Computed values

Calculations on MgCaGe₂P₄ (I-4, no. 82) with DFT (r2SCAN) yield a mean atomic volume of 22.9 Å³/atom. With hybrid DFT (HSE06), we obtain for RbYS₂ (P-3m1, no. 164) a theoretical E_g^dir of 3.811 eV. Calculations on AuGa₂ (C2/c, no. 15) (lattice fixed to that of AuSn₂) with DFT (r2SCAN) yield an electronic density of states near the Fermi level (within about 0.2 eV) of 0.405 states/eV per atom. Calculations on MgCd₅Se₂Te₄ (P3m1, no. 156) with AM05 yield a theoretical energy band gap of 0.45 eV.